Crystal & Symmetry & Case & Theory & Remark & Result \\
\hline
α′-FeCo & - & dilute Mo solute & r²SCAN & it replaces Fe; with a chemical potential of -0.43 eV for the replaced atom & heat of solution from its element 1.15 eV \\
Al2O3 & - & F migration by the interstitial mechanism, corundum, charge -1 & HSE06 & this method missed its lab check & migration barrier (in all three dimensions) 2.36 eV \\
CsSi(P$_2$O$_7$)F & P2$_1$, no. 4 & (0 0 1) facet, top layer O, then Cs, from the bulk band edges & r²SCAN & - & ionization energy 6.7 eV \\
Cu2ZnSiSe4 & Pmn21 & Si vacancy & r2SCAN with HSE06 band edges & - & unpaired electrons (charge -1) 3; unpaired electrons (charge -2) 2; unpaired electrons (charge -3) 1 \\
CdSiAsP & Cc, no. 9 & Tb-for-Cd substitution & r2SCAN with HSE06 band edges & - & unpaired electrons outside 4f shells (charge +1) 0.00; unpaired electrons outside 4f shells (charge 0) 1 \\
Ti$_2$NbP & Cmcm, no. 63 & (1 0 0) facet, top layer Ti$_2$NbP, then Ti$_2$NbP & r²SCAN & - & surface energy 2.4 J/m2 \\
Li$_2$PdSb & F-43m, no. 216 & (1 0 0) facet, top layer a half-occupied layer of LiPd, then LiSb & r²SCAN & - & work function 3.5 eV \\
MgB$_4$ & Pnma, no. 62 & Si-for-B substitution, site 4c at 0.05 0.25 0.65, in the growth that favours it most & r2SCAN with HSE06 band edges & further charges may be stable & formation energy with Fermi level in mid gap 2.25 eV \\
Cu$_2$CdGeTe$_3$S & Cm, no. 8 & Mg-for-Cu substitution, in the growth that favours it most & r2SCAN+rVV10 with HSE06 band edges & - & formation energy with Fermi level at valence band top (charge +1) 0.72 eV; formation energy with Fermi level at valence band top (charge 0) 1.46 eV \\
SrCuScSe2S & Cmcm & Nd on Sr's site, in the growth that favours it most & r2SCAN with HSE06 band edges & further charges may be stable & formation energy with Fermi level at valence band top (charge +1) -0.58 eV; formation energy with Fermi level at valence band top (charge 0) 1.01 eV \\
G-phase Zr$_6$Co$_7$Al$_{16}$ & - & (1 1 0) facet, top layer Zr$_2$Co$_3$Al$_8$, then 2 Al & r²SCAN & - & work function 4.4 eV \\
9R-BaRuO$_3$ & R-3m, no. 166 & neutral vacant O site, site 18h at 0.16 0.84 0.56, O-rich & r²SCAN & - & unrelaxed formation energy 3.66 eV; change of net moment 0.1 μB \\
ordered Cd$_{0.5}$Zn$_{0.5}$Te & I-42d, no. 122 & F-for-Te substitution & r2SCAN+rVV10 with HSE06 band edges & - & emission width at 300 K (electron capture at charge 0) 0.43 eV \\
IrGe$_4$ & P3$_1$21, no. 152 & Ge and Ir on each other's sites, charge: 0 & r²SCAN & - & energy to exchange two nearby atoms 2.44 eV \\
EuBi$_2$S$_4$ & Pnma, no. 62 & (0 0 1) facet, top layer S, then S and Eu & r²SCAN & - & outer atoms move out from slab middle (S) 0.02 Å \\
BaPd$_2$O$_3$ & I4$_1$/amd, no. 141 & (1 1 0) facet, top layer a half-occupied layer of Pd, then BaO$_3$, from the bulk band edges & r²SCAN & - & ionization energy 4.7 eV \\